Calculated properties

Calculations on SiH3(NiPr2) on an a-SiO2 surface with an OH density of 4.1 nm⁻² (coverage 0.69 per nm², reacted: split into SiC6H16N (on O) and H (on Si), 1 Si-H bond opened) with r²SCAN+rVV10 (remark: this method missed its lab check; one small patch, and a learned potential made the glass; the surface is metastable, as it has a lower form; other products may be lower) yield an adsorption energy of the reacted state relative to the gas-phase molecule (negative if exothermic) of -1.67 eV.
Calculations on trifluoroacetylacetone (enol) adsorbed on amorphous HfO2 with 6.7 OH per nm² (coverage 0.84 per nm², reacted: split into C5H4O2F3 (on Hf) and H (on O), 1 O-H bond opened) with RPBE-D3//r²SCAN+rVV10 (remark: not checked against measurements; one small patch, and a learned potential made the glass; other products may be lower) yield an adsorption energy of the reacted state relative to the gas-phase molecule (negative if exothermic) of -1.43 eV.
With RPBE-D3//r²SCAN+rVV10, we obtain for hexafluoroacetylacetone (enol) adsorbed on Si(100)-(2×1), with one H on each dimer atom (coverage 0.85 per nm², reacted: C5H3O2F6 (with H from the surface, on Si)) (remark: not checked against measurements; other products may be lower) an adsorption energy of the reacted state relative to the gas-phase molecule (negative if exothermic) of -1.24 eV.
With vdW-DF2, we obtain for Fe(CO)5 on unpassivated, bare Cu(111) (coverage 1.14 per nm², reacted: split into FeC4O4 (on Cu) and CO (on Cu), 1 Fe-C bond opened) (remark: the same calculation in r2SCAN+rVV10 missed its lab check; other products may be lower) an adsorption energy of the reacted state relative to the gas-phase molecule (negative if exothermic) of -0.35 eV.
With rev-vdW-DF2//r²SCAN+rVV10, we obtain for Sn(NMe2)4 adsorbed on Si0.5Ge0.5(100)-(2×1), with one H on each dimer atom (coverage 0.82 per nm², reacted: split into SnC6H18N3 (on Ge) and C2H6N (on Si), 1 Sn-N bond opened) (remark: not checked against measurements; one random arrangement of the alloy; other products may be lower) an adsorption energy of the reacted state relative to the gas-phase molecule (negative if exothermic) of -1.38 eV.
With HSE06-D3//r²SCAN+rVV10, we obtain for AlMe2Cl adsorbed on bare anatase TiO2(001) (coverage 0.78 per nm², reacted: split into AlCH3Cl (on O and Ti) and CH3 (on Ti), 1 Al-C bond opened) (remark: not checked against measurements; the real surface's reconstruction is left out; counts from the monomer, though the vapour can be largely dimers; other products may be lower) an adsorption energy of the reacted state relative to the gas-phase molecule (negative if exothermic) of -4.41 eV.
With r²SCAN+rVV10, we obtain for AlH3(NMe3) adsorbed on Ru(0001), with a quarter layer of O in hcp hollows (2×2) (coverage 0.99 per nm², reacted: split into AlC3H11N (on O and Ru) and H (on Ru), 1 Al-H bond opened) (remark: not checked against measurements; other products may be lower) an adsorption energy of the reacted state relative to the gas-phase molecule (negative if exothermic) of -4.21 eV.
Calculations on SiMeCl3 adsorbed on bare α-Al2O3(0001) (coverage 0.73 per nm², reacted: split into SiCH3Cl2 (on Al and O) and Cl (on Al), 1 Si-Cl bond opened) with RPBE-D3//r²SCAN+rVV10 (remark: not checked against measurements; other products may be lower) yield an adsorption energy of the reacted state relative to the gas-phase molecule (negative if exothermic) of -2.26 eV.